First-principles data

compound & method & Ir–C distance in the transition state, breaking bond [Å] & TS imaginary mode frequency with a frozen slab (absolute value) [1/cm] & net Bader charge of the adsorbate at the transition state [e] & zero-point vibrational energy correction to the forward reaction barrier [eV] \\
\hline
the reaction Ir(CH2CHCH2)3* → Ir(CH2CHCH2)2* + CH2CHCH2* on Ir(211) & rev-vdW-DF2 & 2.38 & 127 & -0.26 & -0.03 \\